We ran r2SCAN+DMFT on the frontier bands at 600 K, paramagnetic on Ruddlesden-Popper Mo$_2$Sr$_3$O$_7$ and found that its paramagnetic gap from DMFT on the frontier bands is 0.0 eV and its long-lived local moment along one axis from paramagnetic DMFT on the frontier bands is 0.9 μ_B. When bismuth gold scandium oxide (BiAuSc$_2$O$_6$) (space group Imma) is calculated with r2SCAN+rVV10, the D$_{calc}$ is 7.50 g/cc, the decomposition energy ΔE$_d$ (compound minus competing phases) is 3 meV atom⁻¹ and the cohesive energy per atom is 5.55 eV per atom.